Simulation summary

crystal	case	functional	remark	isotropic ⁶⁹Ga hyperfine coupling a [MHz]	axial ⁶⁹Ga hyperfine coupling b (A∥ = a + 2b) [MHz]
β-Ga2O3	F(O)–Ti(Ga) pair, charge +1, spin 1/2, on the O site with 3 Ga at a mean 1.91 Å and the Ga site with 6 O at a mean 2.00 Å, about C1 symmetry, nucleus: Ga with 4 O at 1.83 to 1.88 Å, 3.45 Å from the atom with the most spin	PBEsol on HSE06 geometries	rough, as it's sensitive to the k-mesh; the isotropic part lacks core polarization	20.8	0.50